When the complex formed by a vanadium dopant on a silicon site and a fluorine dopant on a carbon site in 4H-SiC (space group P63mc, #186) (4H polytype, charge +1, spin 3/2, on the hexagonal site of C and the quasi-cubic site of Si, about C1 symmetry, nucleus: V with 3 C at 2.00 to 2.04 Å and 1 F at 2.05 Å, part of the defect and with the most spin) is calculated with PBEsol on HSE06 geometries (remark: this charge is never the stable one; a state with opposed spins is lower; the ground state is unsure), the integrated spin magnetization in the atom's Voronoi volume is 1.869 electrons.
We ran r2SCAN on HSE06 geometries on the nitrogen–calcium complex (N_O–Ca_Hf) in m-HfO2 (charge 0, spin 1/2, on the O site with 3 Hf at a mean 2.08 Å, about C1 symmetry, nucleus: Hf with 7 O at 2.07 to 2.24 Å and 1 N at 2.28 Å, 2.28 Å from the atom with the most spin) and found that its integrated spin magnetization in the atom's Voronoi volume is -0.010 electrons.